Relaxed structures from a DFT study of one added water molecule (whole or as two hydroxyls) in amorphous Ga-Zn oxide (Ga:Zn = 5:1)

They can include metastable forms and reference structures, such as a clean host or a free molecule. Learned potentials proposed many of the starting structures, and made any amorphous part.

A periodic cell (Ga60H2O103Zn12), relaxed in r2SCAN:
177
Lattice="12.8269 0 0 0 12.8269 0 0 0 12.8269" pbc="T T T"
O 5.388 6.048 0.122
O 8.143 5.149 0.188
Ga 1.559 4.033 0.334
O 2.447 8.636 0.308
Ga 5.043 12.72 0.271
Ga 6.369 4.55 0.509
Ga 8.443 9.185 0.499
O 10.286 8.831 0.588
O 6.72 2.74 0.739
Ga 3.837 9.764 0.821
O 12.819 10.293 0.811
Ga 1.239 11.706 0.845
O 11.302 1.054 1.043
O 12.504 4.733 1.005
O 12.731 7.609 1.235
Ga 5.787 7.537 1.332
Ga 10.985 10.437 1.277
O 3.742 0.689 1.365
O 2.213 5.514 1.382
Ga 0.248 1.796 1.508
Ga 3.577 2.464 1.536
O 6.344 12.468 1.547
Ga 1.186 8.997 1.622
O 7.443 8.282 1.823
O 2.394 10.696 1.835
O 9.164 10.744 1.779
Ga 8.71 4.863 1.917
O 1.807 2.91 2.025
Zn 7.067 1.352 2.057
Ga 0.683 6.238 2.133
O 0.886 0.149 2.222
O 4.916 9.546 2.315
O 9.724 3.379 2.37
O 4.558 3.823 2.384
O 10.136 5.915 2.413
Ga 11.4 4.385 2.47
O 6.964 4.997 2.452
Ga 10.416 1.621 2.557
Ga 3.59 5.459 2.565
O 4.752 6.823 2.679
O 12.1 2.684 2.91
Zn 5.614 11.284 2.9
O 8.783 0.785 3.011
O 1.624 7.761 3.071
O 11.688 10.668 3.084
Ga 8.781 11.764 3.229
Zn 2.726 12.825 3.5
O 12.518 5.513 3.566
Ga 7.705 8.938 3.556
Ga 12.602 12.176 3.566
O 6.838 2.363 3.698
Ga 5.992 3.968 3.653
Zn 4.54 8.429 3.808
O 11.297 0.571 3.905
Ga 10.605 6.914 3.873
O 7.294 10.787 3.871
Zn 1.808 3.413 4.017
O 9.438 8.425 3.961
O 4.244 11.819 4.128
O 11.907 8.163 4.24
O 2.912 1.831 4.347
O 2.895 5.102 4.272
Ga 10.79 9.719 4.462
O 6.38 8.246 4.592
Ga 0.815 7.724 4.726
Ga 8.29 1.911 4.79
O 9.644 11.197 4.759
O 1.115 12.153 4.789
Ga 11.868 2.006 4.999
O 0.299 3.346 5.242
O 10.067 2.58 5.325
O 5.553 4.75 5.292
O 10.538 5.674 5.294
O 3.671 7.692 5.317
Ga 12.346 5.008 5.638
Ga 4.005 5.865 5.559
O 8.187 0.333 5.755
O 1.374 9.126 5.829
Ga 8.082 11.198 5.926
Ga 4.727 11.821 5.86
O 0.673 6.404 6.034
Ga 3.392 1.771 6.085
O 7.462 2.837 6.226
Ga 6.904 8.041 6.322
O 11.292 9.89 6.287
O 4.87 0.759 6.396
O 7.575 6.318 6.435
O 8.27 9.286 6.416
O 11.995 0.786 6.458
Ga 0.758 12.695 6.512
Ga 3.118 8.969 6.55
O 6.349 11.262 6.616
Ga 6.99 4.519 6.745
Ga 9.419 6.063 6.742
Zn 10.169 0.156 6.758
Zn 6.694 1.139 6.894
O 3.909 10.544 6.901
Ga 0.109 9.703 7.035
O 2.145 0.844 7.134
Ga 10.008 3.16 7.125
O 11.675 4.095 7.293
Ga 9.876 9.245 7.336
O 3.2 3.066 7.409
O 4.118 5.926 7.413
O 10.185 7.452 7.505
O 9.236 11.455 7.473
O 8.909 4.526 7.601
O 5.635 8.489 7.579
O 0.792 11.27 7.684
Zn 1.163 7.081 7.843
O 9.816 1.631 8.117
Ga 5.686 10.36 8.131
Ga 4.188 4.311 8.25
O 2.833 8.111 8.15
O 6.062 4.187 8.361
O 12.82 8.56 8.432
O 6.918 0.695 8.713
Ga 4.504 7.491 8.701
Ga 2.315 1.759 8.765
O 1.066 5.481 8.849
Ga 12.649 4.113 8.872
H 10.317 7.257 8.874
O 10.068 9.633 9.169
Ga 8.772 10.959 9.184
Ga 8.559 1.105 9.334
O 7.19 10.101 9.257
O 4.753 11.5 9.326
Ga 1.158 11.378 9.517
O 0.871 2.729 9.557
Zn 5.33 0.455 9.741
O 1.484 0.331 9.784
O 3.875 1.768 9.844
Ga 11.698 8.979 9.843
O 10.606 7.242 9.88
O 3.506 4.42 9.975
Ga 6.573 4.948 9.991
H 11.08 6.39 9.982
O 5.477 6.455 9.989
O 11.384 4.588 10.104
O 12.298 10.85 10.107
O 4.865 8.871 10.227
O 8.303 5.42 10.276
O 9.006 12.37 10.314
Zn 9.581 3.929 10.399
Ga 2.051 5.497 10.386
O 2.224 10.215 10.427
O 8.309 2.483 10.507
Ga 4.014 10.484 10.632
O 2.888 7.038 10.886
Zn 6.809 9.19 10.926
O 11.506 0.922 10.972
Ga 0.524 1.427 11.004
Ga 4.206 3.086 11.083
O 5.964 3.738 11.312
O 12.58 8.322 11.321
Zn 1.671 8.55 11.356
Ga 4.635 7.211 11.534
Ga 11.881 11.959 11.47
O 5.798 0.829 11.673
O 0.887 4.963 11.672
Ga 8.832 6.369 11.77
Ga 7.197 2.051 11.926
O 7.994 7.961 11.913
Ga 11.801 4.687 12.008
O 10.425 3.435 12.218
O 7.69 10.523 12.247
Ga 8.759 11.973 12.176
O 0.697 12.53 12.169
Ga 10.437 1.648 12.342
O 10.638 6.192 12.269
O 4.241 11.167 12.393
O 10.529 11.461 12.538
O 0.621 2.416 12.587
O 8.696 0.931 12.676
O 3.341 3.303 12.678
Ga 11.546 7.716 12.706
O 5.149 8.551 12.741

A periodic cell (Ga60H2O103Zn12), relaxed in HSE06:
177
Lattice="12.8269 0 0 0 12.8269 0 0 0 12.8269" pbc="T T T"
O 5.412 6.043 0.104
O 8.16 5.149 0.188
Ga 1.55 4.034 0.34
O 2.441 8.648 0.303
Ga 5.046 12.715 0.259
Ga 6.39 4.548 0.487
Ga 8.447 9.188 0.5
O 10.289 8.835 0.581
O 6.728 2.74 0.721
Ga 3.836 9.761 0.819
O 12.814 10.299 0.835
Ga 1.236 11.707 0.867
O 12.501 4.735 0.998
O 11.302 1.063 1.051
O 12.739 7.61 1.221
O 3.747 0.706 1.312
Ga 5.792 7.524 1.316
Ga 10.98 10.434 1.284
O 2.203 5.505 1.398
Ga 0.249 1.795 1.518
Ga 3.572 2.467 1.514
Ga 1.189 9 1.617
O 6.327 12.477 1.552
O 7.435 8.287 1.816
O 2.388 10.685 1.833
O 9.164 10.726 1.792
Ga 8.713 4.858 1.918
O 1.81 2.903 2.029
Zn 7.07 1.353 2.053
Ga 0.679 6.248 2.134
O 0.877 0.147 2.239
O 4.908 9.553 2.312
O 9.732 3.382 2.364
O 4.548 3.81 2.394
O 6.965 4.985 2.434
O 10.129 5.908 2.423
Ga 11.403 4.388 2.463
Ga 10.415 1.626 2.56
Ga 3.59 5.448 2.564
O 4.751 6.813 2.656
O 12.099 2.691 2.906
Zn 5.604 11.286 2.903
O 8.788 0.778 3.007
O 1.605 7.768 3.071
O 11.671 10.683 3.092
Ga 8.775 11.762 3.226
Ga 7.708 8.943 3.545
Ga 5.993 3.968 3.64
O 12.507 5.526 3.556
Ga 12.586 12.183 3.575
Zn 2.695 12.816 3.576
O 6.856 2.375 3.687
Zn 4.566 8.411 3.796
O 11.298 0.589 3.909
Ga 10.605 6.914 3.87
O 7.293 10.784 3.864
Zn 1.814 3.412 4.025
O 9.435 8.423 3.959
O 4.241 11.824 4.143
O 11.898 8.168 4.231
O 2.905 5.101 4.274
O 2.888 1.822 4.39
Ga 10.778 9.719 4.458
O 6.399 8.243 4.589
Ga 0.8 7.733 4.724
Ga 8.282 1.915 4.795
O 9.634 11.193 4.756
O 1.086 12.154 4.81
Ga 11.858 2.019 5.002
O 0.28 3.361 5.23
O 10.057 2.584 5.33
O 5.563 4.761 5.273
O 10.542 5.686 5.297
O 3.688 7.693 5.313
Ga 12.339 5.016 5.64
Ga 4.017 5.867 5.55
O 8.181 0.337 5.75
O 1.374 9.118 5.838
Ga 8.088 11.198 5.928
Ga 4.732 11.808 5.869
O 0.661 6.412 6.026
Ga 3.386 1.758 6.117
O 7.438 2.839 6.215
Ga 6.916 8.041 6.317
O 11.291 9.875 6.28
O 4.859 0.742 6.407
O 7.576 6.316 6.429
O 8.276 9.288 6.42
O 11.988 0.802 6.457
Ga 3.121 8.957 6.547
Ga 0.741 12.71 6.531
O 6.355 11.254 6.615
Ga 6.987 4.52 6.737
Ga 9.413 6.061 6.736
Zn 10.157 0.176 6.762
Zn 6.686 1.139 6.892
O 3.922 10.524 6.897
Ga 0.108 9.711 7.032
Ga 10.016 3.165 7.127
O 2.128 0.849 7.16
O 11.679 4.093 7.298
Ga 9.883 9.231 7.329
O 3.213 3.051 7.433
O 4.123 5.918 7.4
O 10.166 7.443 7.514
O 9.237 11.466 7.467
O 8.904 4.521 7.578
O 5.655 8.484 7.582
O 0.771 11.28 7.691
Zn 1.159 7.078 7.841
O 9.806 1.644 8.119
O 2.847 8.093 8.141
Ga 5.703 10.353 8.132
Ga 4.188 4.317 8.249
O 6.061 4.203 8.354
O 12.821 8.566 8.422
O 6.913 0.718 8.715
Ga 4.519 7.489 8.691
Ga 2.31 1.761 8.789
Ga 12.646 4.117 8.881
O 1.062 5.482 8.858
H 10.316 7.259 8.878
O 10.087 9.642 9.15
Ga 8.786 10.958 9.17
Ga 8.553 1.108 9.333
O 7.208 10.099 9.251
O 4.772 11.486 9.328
Ga 1.155 11.383 9.523
O 0.858 2.723 9.562
Zn 5.327 0.451 9.743
O 1.478 0.332 9.802
Ga 11.707 8.983 9.836
O 3.865 1.765 9.871
O 10.61 7.248 9.873
O 3.499 4.422 9.967
Ga 6.57 4.95 9.988
O 5.467 6.45 9.983
H 11.072 6.394 9.983
O 11.381 4.601 10.103
O 12.305 10.85 10.124
O 4.876 8.864 10.229
O 8.295 5.419 10.287
O 9.004 12.367 10.299
Zn 9.579 3.933 10.414
Ga 2.049 5.497 10.39
O 2.235 10.217 10.408
O 8.313 2.477 10.513
Ga 4.021 10.476 10.629
O 2.884 7.031 10.898
Zn 6.827 9.192 10.919
O 11.514 0.911 10.989
Ga 0.521 1.425 11.017
Ga 4.199 3.102 11.083
O 5.959 3.739 11.302
O 12.576 8.331 11.317
Zn 1.673 8.558 11.351
Ga 4.632 7.21 11.527
Ga 11.895 11.953 11.491
O 5.826 0.805 11.667
O 0.886 4.951 11.671
Ga 8.834 6.372 11.772
Ga 7.205 2.033 11.922
O 8.001 7.961 11.917
Ga 11.801 4.695 12.003
O 10.444 3.427 12.206
O 7.709 10.524 12.245
Ga 8.773 11.971 12.156
O 0.704 12.521 12.186
Ga 10.444 1.644 12.348
O 10.642 6.202 12.258
O 4.251 11.154 12.387
O 10.533 11.466 12.548
O 0.629 2.406 12.599
O 8.708 0.922 12.663
O 3.334 3.325 12.673
Ga 11.549 7.724 12.701
O 5.133 8.535 12.744

A periodic cell (Ga60O102Zn12), relaxed in r2SCAN:
174
Lattice="12.8269 0 0 0 12.8269 0 0 0 12.8269" pbc="T T T"
O 5.369 6.063 0.116
O 8.11 5.17 0.218
O 2.445 8.673 0.247
Ga 1.54 4.06 0.301
Ga 5.036 12.739 0.251
Ga 6.333 4.559 0.545
Ga 8.45 9.196 0.511
O 10.291 8.833 0.615
O 6.716 2.75 0.733
Ga 3.84 9.784 0.791
O 0.001 10.31 0.81
Ga 1.253 11.725 0.821
O 11.285 1.088 0.995
O 12.46 4.778 0.957
O 12.762 7.609 1.105
Ga 5.773 7.569 1.319
Ga 10.997 10.443 1.296
O 3.733 0.699 1.354
O 2.197 5.52 1.37
Ga 0.239 1.803 1.475
Ga 3.562 2.479 1.51
O 6.336 12.476 1.52
Ga 1.19 9.001 1.577
O 7.445 8.275 1.822
O 2.416 10.715 1.805
O 9.188 10.771 1.792
Ga 8.688 4.848 1.937
Zn 7.067 1.351 2.046
O 1.796 2.92 2.005
Ga 0.64 6.245 2.078
O 0.875 0.157 2.193
O 4.925 9.519 2.284
O 9.704 3.37 2.387
O 4.559 3.835 2.358
Ga 11.381 4.384 2.432
O 10.112 5.917 2.403
Ga 10.405 1.607 2.53
O 6.946 4.99 2.47
Ga 3.58 5.472 2.55
O 4.75 6.831 2.666
O 12.088 2.689 2.878
Zn 5.642 11.263 2.861
O 8.779 0.772 3.021
O 1.586 7.767 3.02
O 11.697 10.651 3.111
Ga 8.778 11.75 3.268
O 12.489 5.527 3.531
Ga 12.618 12.173 3.545
Zn 2.775 12.818 3.471
Ga 7.709 8.918 3.557
O 6.83 2.346 3.697
Ga 5.98 3.952 3.665
Zn 4.597 8.427 3.817
O 7.295 10.75 3.837
O 11.304 0.564 3.873
Ga 10.585 6.882 3.896
Zn 1.841 3.403 4.003
O 9.43 8.406 3.987
O 4.287 11.798 4.109
O 11.895 8.146 4.226
O 2.961 1.826 4.325
O 2.916 5.098 4.263
Ga 10.785 9.69 4.492
O 6.423 8.22 4.64
Ga 0.813 7.73 4.693
Ga 8.298 1.89 4.781
O 9.648 11.166 4.795
O 1.148 12.165 4.752
Ga 11.878 2.021 4.946
O 0.315 3.357 5.196
O 10.08 2.565 5.314
O 5.583 4.77 5.297
O 10.538 5.669 5.331
O 3.67 7.694 5.29
Ga 4.023 5.871 5.549
Ga 12.354 5.015 5.611
O 8.224 0.318 5.768
O 1.386 9.146 5.782
Ga 4.81 11.789 5.833
O 0.682 6.418 6.006
Ga 8.191 11.169 6.05
Ga 3.465 1.752 6.058
O 7.48 2.837 6.21
O 11.268 9.795 6.336
O 4.936 0.729 6.372
O 12.037 0.811 6.415
Ga 6.978 8.01 6.366
O 7.68 6.302 6.522
Ga 3.129 8.977 6.519
Ga 0.805 12.738 6.464
O 8.375 9.221 6.555
O 6.417 11.195 6.614
Zn 10.23 0.168 6.781
Ga 7.043 4.518 6.757
Zn 6.747 1.135 6.909
Ga 9.531 6.005 6.909
O 3.954 10.534 6.872
Ga 0.137 9.749 6.983
O 2.205 0.845 7.113
Ga 10.049 3.118 7.119
O 11.699 4.081 7.248
O 3.253 3.068 7.361
O 4.124 5.938 7.402
Ga 9.979 8.953 7.438
O 5.671 8.472 7.585
O 0.803 11.317 7.646
O 9.291 11.517 7.562
O 8.942 4.444 7.68
O 10.426 7.255 7.749
Zn 1.132 7.112 7.824
O 9.868 1.61 8.137
O 2.83 8.124 8.118
Ga 5.719 10.337 8.144
Ga 4.209 4.319 8.227
O 6.079 4.199 8.354
O 0.051 8.661 8.432
O 6.959 0.686 8.724
Ga 2.361 1.794 8.729
Ga 4.497 7.499 8.68
Ga 12.658 4.133 8.828
O 1.066 5.505 8.813
Ga 8.822 10.9 9.21
Ga 8.61 1.061 9.348
O 10.068 9.493 9.262
O 7.21 10.099 9.295
O 4.763 11.505 9.303
O 0.93 2.775 9.515
Ga 1.188 11.462 9.476
Zn 5.357 0.455 9.728
O 1.517 0.393 9.773
O 3.92 1.789 9.801
Ga 11.81 9.242 9.799
O 3.511 4.427 9.949
Ga 6.557 4.969 9.985
O 5.457 6.468 9.983
O 11.395 4.398 10.083
O 12.287 11.037 10.056
O 4.839 8.888 10.201
Zn 9.555 3.962 10.283
Ga 2.046 5.495 10.35
O 8.28 5.454 10.267
O 9.051 12.33 10.337
O 2.191 10.248 10.395
O 8.352 2.461 10.508
Ga 3.991 10.5 10.601
O 2.868 7.047 10.859
O 11.501 1.013 10.969
Ga 0.525 1.509 10.955
Zn 6.776 9.217 10.97
Ga 4.216 3.093 11.063
O 12.513 8.354 11.209
O 5.972 3.744 11.3
Zn 1.647 8.552 11.304
Ga 4.612 7.219 11.519
Ga 11.87 12.073 11.499
O 0.872 4.998 11.642
O 5.789 0.857 11.661
Ga 8.769 6.355 11.795
Ga 7.197 2.077 11.91
Ga 11.762 4.727 11.927
O 8.002 7.984 11.914
O 10.626 6.292 12.014
Ga 8.778 11.986 12.204
O 0.709 12.572 12.158
Ga 10.399 1.753 12.321
O 10.346 3.538 12.266
O 7.694 10.542 12.279
O 4.239 11.184 12.361
O 10.55 11.447 12.534
O 0.613 2.452 12.563
O 3.331 3.314 12.649
Ga 11.516 7.755 12.634
O 8.693 0.949 12.681
O 5.161 8.57 12.702

A periodic cell (Ga60H2O103Zn12), relaxed in r2SCAN:
177
Lattice="12.8269 0 0 0 12.8269 0 0 0 12.8269" pbc="T T T"
H 9.533 3.986 0.004
O 5.588 5.998 0.117
Ga 1.596 4.018 0.325
O 2.447 8.663 0.25
Ga 5.027 12.696 0.31
O 8.299 5.11 0.496
O 10.288 8.814 0.582
Ga 8.444 9.181 0.554
O 6.768 2.747 0.748
O 12.824 10.269 0.713
Ga 6.439 4.54 0.833
Ga 3.826 9.763 0.838
Ga 1.212 11.709 0.768
O 11.172 1.144 0.917
O 12.42 4.817 1.054
O 12.793 7.589 1.056
Ga 11.003 10.433 1.228
Ga 5.828 7.518 1.323
O 3.741 0.67 1.446
Ga 0.137 1.81 1.418
O 2.246 5.503 1.354
Ga 3.573 2.458 1.559
Ga 1.181 8.994 1.573
O 6.321 12.438 1.581
O 9.175 10.792 1.734
O 2.365 10.716 1.794
O 7.441 8.286 1.873
Zn 7.088 1.322 2.041
O 1.794 2.909 1.984
O 0.825 0.175 2.092
Ga 0.668 6.231 2.063
O 4.625 3.837 2.345
Ga 8.752 4.985 2.321
O 4.896 9.561 2.343
Ga 10.386 1.66 2.498
O 9.711 3.434 2.614
Ga 11.436 4.453 2.642
Ga 3.59 5.458 2.573
O 4.753 6.823 2.633
O 6.964 4.99 2.677
O 10.175 5.985 2.837
O 12.098 2.685 2.879
O 8.775 0.795 3.046
O 1.604 7.749 3.003
O 11.739 10.68 3.006
Zn 5.594 11.289 2.954
Ga 8.789 11.765 3.219
Zn 2.809 0.05 3.457
Ga 12.644 12.204 3.483
O 12.786 5.402 3.605
Ga 7.713 8.946 3.616
O 6.789 2.282 3.734
O 11.296 0.55 3.809
Ga 5.94 3.877 3.786
Zn 4.615 8.388 3.819
O 9.474 8.563 3.868
O 7.289 10.794 3.906
Zn 1.757 3.438 3.956
O 11.938 8.15 4.246
O 4.271 11.858 4.204
O 2.993 1.904 4.294
O 2.965 5.064 4.283
Ga 10.48 7.014 4.443
Ga 10.861 9.772 4.388
O 6.451 8.116 4.628
Ga 0.823 7.625 4.68
O 1.18 12.208 4.684
Ga 8.305 1.877 4.797
O 9.649 11.229 4.755
Ga 11.878 1.935 4.947
O 0.337 3.231 5.264
O 3.737 7.662 5.323
O 10.102 2.471 5.366
O 5.579 4.753 5.384
O 10.65 5.408 5.491
Ga 4.013 5.843 5.604
Ga 12.453 4.896 5.724
O 1.449 9.069 5.734
O 8.191 0.328 5.827
Ga 8.047 11.218 5.917
Ga 4.75 11.879 5.94
Ga 3.433 1.815 6.045
O 0.745 6.349 6.056
O 7.519 2.875 6.214
O 11.411 10.124 6.186
O 12.034 0.696 6.389
O 4.921 0.83 6.444
O 10.201 7.682 6.351
Ga 6.982 7.951 6.376
Ga 0.824 12.676 6.436
Ga 3.155 8.95 6.528
O 8.17 9.356 6.453
Zn 10.219 0.059 6.721
O 7.738 6.28 6.694
O 6.371 11.366 6.736
Ga 7.063 4.529 6.8
Ga 0.195 9.712 6.891
O 3.975 10.508 6.906
Zn 6.757 1.187 7
O 2.199 0.835 7.073
Ga 10.121 3.037 7.146
Ga 9.682 6.075 7.069
Ga 9.934 9.335 7.107
O 3.197 3.082 7.393
O 11.785 3.956 7.401
O 4.078 5.913 7.461
O 9.327 11.333 7.487
O 5.663 8.434 7.596
O 0.928 11.237 7.603
O 9.042 4.376 7.779
Zn 1.182 7.058 7.852
O 9.88 1.492 8.108
O 2.832 8.126 8.147
Ga 5.717 10.304 8.143
Ga 4.203 4.284 8.269
O 12.79 8.569 8.285
O 6.079 4.197 8.369
Ga 2.345 1.732 8.722
Ga 4.491 7.47 8.704
O 10.348 6.432 8.806
O 6.998 0.921 8.865
O 1.036 5.503 8.926
Ga 12.699 4.074 8.984
H 9.993 7.273 9.125
O 10.051 9.311 9.054
Ga 8.823 10.812 9.181
O 7.211 10.03 9.3
O 4.797 11.467 9.347
Ga 8.712 1.088 9.442
Ga 1.176 11.412 9.445
O 1.021 2.764 9.617
Zn 9.742 4.683 9.647
O 1.415 0.355 9.71
Ga 11.801 9.181 9.687
Zn 5.385 0.416 9.754
O 3.887 1.69 9.794
O 3.545 4.377 10.011
Ga 6.495 4.906 10.048
O 5.448 6.437 10.018
O 12.24 10.987 9.971
O 11.433 4.106 10.306
O 4.839 8.857 10.25
O 9.05 12.236 10.319
Ga 2.082 5.452 10.419
O 2.177 10.227 10.409
O 8.179 5.379 10.494
Ga 3.982 10.475 10.632
O 8.712 2.331 10.815
O 11.441 1.013 10.944
O 2.882 7.021 10.897
Ga 0.485 1.48 10.967
Zn 6.771 9.181 10.992
Ga 4.22 2.964 11.071
O 12.487 8.315 11.131
O 6.005 3.519 11.176
Zn 1.63 8.524 11.326
Ga 11.815 12.059 11.408
Ga 4.625 7.21 11.54
O 5.729 0.835 11.715
O 0.891 5.014 11.725
Ga 7.17 2.046 11.897
Ga 8.731 6.305 11.976
O 10.617 6.251 12.034
O 7.978 7.934 11.986
Ga 11.792 4.71 12.054
O 0.654 12.564 12.097
Ga 10.173 1.732 12.171
Ga 8.744 11.912 12.222
O 7.653 10.477 12.285
O 4.227 11.152 12.397
O 0.544 2.49 12.547
O 10.536 11.396 12.467
Ga 11.529 7.747 12.605
O 3.35 3.229 12.662
O 10.379 3.517 12.666
O 8.573 0.812 12.808
O 5.141 8.515 12.761

A periodic cell (Ga60H2O103Zn12), relaxed in HSE06:
177
Lattice="12.8269 0 0 0 12.8269 0 0 0 12.8269" pbc="T T T"
H 9.546 3.984 0.011
O 5.616 5.988 0.107
O 2.438 8.674 0.245
Ga 1.586 4.016 0.333
Ga 5.024 12.692 0.31
O 8.321 5.112 0.503
O 10.288 8.82 0.575
Ga 8.446 9.182 0.554
O 6.773 2.749 0.738
O 12.813 10.267 0.733
Ga 6.47 4.542 0.825
Ga 3.822 9.759 0.84
Ga 1.197 11.704 0.781
O 11.167 1.157 0.924
O 12.42 4.816 1.046
O 12.796 7.587 1.048
Ga 10.994 10.433 1.233
Ga 5.835 7.5 1.307
O 3.746 0.681 1.435
Ga 0.133 1.809 1.423
O 2.24 5.495 1.366
Ga 3.57 2.462 1.544
Ga 1.18 8.994 1.569
O 6.307 12.447 1.587
O 9.174 10.78 1.744
O 2.353 10.707 1.787
O 7.431 8.295 1.865
Zn 7.095 1.323 2.041
O 1.799 2.906 1.988
O 0.809 0.172 2.095
Ga 0.668 6.236 2.061
Ga 8.76 4.981 2.327
O 4.883 9.57 2.344
O 4.617 3.825 2.358
Ga 10.39 1.665 2.505
O 9.725 3.439 2.607
Ga 11.445 4.455 2.637
Ga 3.593 5.448 2.57
O 4.758 6.81 2.616
O 6.973 4.978 2.668
O 10.173 5.979 2.848
O 12.102 2.691 2.874
O 8.783 0.792 3.049
O 1.588 7.756 3.001
O 11.723 10.699 3.012
Zn 5.593 11.286 2.956
Ga 8.79 11.765 3.219
Zn 2.81 0.057 3.494
Ga 12.637 12.211 3.49
O 12.777 5.417 3.595
Ga 7.72 8.952 3.604
O 6.807 2.293 3.732
O 11.303 0.568 3.815
Ga 5.943 3.875 3.776
Zn 4.64 8.369 3.807
O 9.476 8.565 3.86
O 7.294 10.794 3.902
Zn 1.768 3.431 3.966
O 11.935 8.157 4.246
O 4.278 11.863 4.216
O 2.984 1.897 4.332
O 2.973 5.065 4.281
Ga 10.485 7.018 4.436
Ga 10.856 9.772 4.383
O 6.472 8.116 4.623
Ga 0.815 7.629 4.677
O 1.165 12.215 4.697
Ga 8.302 1.877 4.807
O 9.643 11.225 4.754
Ga 11.87 1.944 4.957
O 0.322 3.244 5.253
O 3.756 7.662 5.322
O 10.094 2.475 5.374
O 5.586 4.755 5.369
O 10.655 5.418 5.494
Ga 4.023 5.844 5.595
Ga 12.448 4.902 5.726
O 1.452 9.059 5.745
O 8.188 0.328 5.827
Ga 8.052 11.217 5.915
Ga 4.755 11.867 5.947
O 0.738 6.352 6.048
Ga 3.43 1.8 6.075
O 7.508 2.877 6.217
O 11.414 10.113 6.18
O 10.183 7.686 6.33
O 12.029 0.705 6.391
Ga 6.992 7.953 6.369
Ga 0.814 12.686 6.446
O 4.912 0.812 6.459
Ga 3.161 8.938 6.526
O 8.173 9.359 6.457
Zn 10.209 0.075 6.732
O 7.733 6.277 6.682
O 6.375 11.353 6.73
Ga 7.054 4.53 6.794
Ga 0.198 9.718 6.888
O 3.986 10.491 6.903
Zn 6.753 1.186 7.003
O 2.182 0.842 7.095
Ga 9.669 6.081 7.051
Ga 9.938 9.335 7.095
Ga 10.125 3.044 7.152
O 3.211 3.066 7.417
O 11.79 3.954 7.402
O 4.084 5.903 7.448
O 9.332 11.333 7.478
O 5.681 8.428 7.599
O 0.912 11.245 7.609
O 9.048 4.385 7.769
Zn 1.179 7.054 7.849
O 9.869 1.505 8.113
O 2.848 8.106 8.138
Ga 5.73 10.298 8.142
Ga 4.203 4.288 8.271
O 12.797 8.578 8.282
O 6.077 4.211 8.367
Ga 2.34 1.731 8.744
Ga 4.507 7.459 8.688
O 10.308 6.469 8.787
O 6.995 0.915 8.867
O 1.036 5.501 8.932
Ga 12.7 4.073 8.986
O 10.064 9.318 9.036
H 9.965 7.315 9.093
Ga 8.831 10.811 9.166
O 7.227 10.024 9.29
Ga 8.704 1.086 9.444
Ga 1.174 11.415 9.45
O 4.816 11.451 9.352
O 1.003 2.752 9.618
Zn 9.741 4.725 9.633
O 1.411 0.353 9.729
Ga 11.807 9.185 9.68
Zn 5.38 0.413 9.761
O 3.874 1.684 9.82
O 3.535 4.376 10.006
O 5.435 6.427 10.014
O 12.244 10.984 9.982
Ga 6.492 4.903 10.051
O 11.43 4.141 10.295
O 4.85 8.849 10.257
O 9.051 12.229 10.306
Ga 2.077 5.452 10.424
O 2.19 10.23 10.392
O 8.171 5.376 10.507
Ga 3.991 10.468 10.633
O 8.701 2.312 10.821
O 2.874 7.015 10.91
O 11.441 1.008 10.959
Ga 0.48 1.474 10.978
Zn 6.793 9.177 10.98
Ga 4.211 2.976 11.072
O 12.48 8.325 11.128
O 5.997 3.508 11.163
Zn 1.629 8.532 11.32
Ga 11.818 12.055 11.416
Ga 4.617 7.22 11.526
O 5.741 0.818 11.719
O 0.89 4.996 11.724
Ga 7.164 2.036 11.895
Ga 11.789 4.72 12.049
Ga 8.736 6.304 11.98
O 10.62 6.261 12.033
O 7.982 7.929 11.992
O 0.652 12.55 12.105
Ga 10.168 1.727 12.177
Ga 8.75 11.91 12.205
O 7.669 10.473 12.279
O 4.234 11.142 12.397
O 10.537 11.404 12.476
O 0.56 2.473 12.557
O 10.381 3.518 12.642
Ga 11.53 7.756 12.604
O 3.345 3.24 12.661
O 8.577 0.8 12.801
O 5.12 8.496 12.77
